Calculated properties

r²SCAN run on Mg3Ge2O5(OH)4 [P31m, #157] finished: shear modulus = 28 GPa, modulus of elasticity in tension = 73 GPa